GaSiO3 in P-31m, No. 162 / r2SCAN0 / static ε_r: 7.3
La2SnO5 in Pnma, No. 62 / r2SCANh / static ε_r: 19.8
FeVMoO7 in P-1, No. 2 / r2SCAN+U, with HSE06's ε∞ / static ε_r: 11.4
Pb2Ti3O8 in C2/m / r2SCANh / static ε_r: 53.0
TlCr(SO4)2 in C2/m, No. 12 / r2SCAN+U, with HSE06's ε∞ / static ε_r: 9.2
Ba3Fe2WO9 in P63mc, No. 186 / r2SCAN+U, with HSE06's ε∞ / static ε_r: 26.9
Ca3Al2Si3O12 in Ia-3d, No. 230 / r²SCAN / static ε_r: 8.6 [expt.: static permittivity 7.6 (grossularite garnet)]
Lu2O2(O2) in C2/m, No. 12 / r²SCAN / static ε_r: 10.6
zinc-blende MgS / HSEsol / static ε_r: 6.3 [expt.: MgS (rock salt, Fm-3m): static permittivity 11]
CsAg(NO3)2 in C2/m, No. 12 / r2SCANh / static ε_r: 6.8
SiTeS in P21/c, No. 14 / r2SCAN+rVV10 / static ε_r: 7.0
Gd2WO6 in P212121 / r2SCAN+U, with HSE06's ε∞ / static ε_r: 18.7
tetragonal TlInSe2 in I4/mcm / r2SCAN+rVV10 / static ε_r: 29.1
pyrochlore La2Hf2O7 in Fd-3m, No. 227 / r²SCAN / static ε_r: 26.7 [expt.: La2Hf2O7 (pyrochlore, Fd-3m): static permittivity 22 (298 K, approximate, 25 nm epitaxial film on Si(001), high frequency, C-V accumulation capacitance)]
cubic SnWO4 / r²SCAN / static ε_r: 14.8
CaRh2O4 in Pnma, No. 62 / r²SCAN / static ε_r: 12.8
Ba2SbCl in R-3m, No. 166 / HSEsol / static ε_r: 16.2
BaHo2NiO5 in Immm, No. 71 / r2SCAN+U, with HSE06's ε∞ / static ε_r: 20.9
Ca3Al2O6 in R3 / PBE0 / static ε_r: 11.9 [expt.: Ca3Al2O6 (Pa-3): static permittivity 14.5 (ceramic, microwave frequency, sintered at 1425 C)]
Li2ZnSiO4 in Pmn21 / r2SCAN+U / static ε_r: 6.2
CuBS2 in I-42d, No. 122 / HSE / static ε_r: 8.0
LN-type ZnSnO3 / HSE / static ε_r: 15.8
Tb3GaO6 in Cmc21, No. 36 / r2SCANh / static ε_r: 13.0
Fe8O9 in P-1, No. 2 / r2SCAN+U, with PBEsol+U's ε∞ / static ε_r: 18.0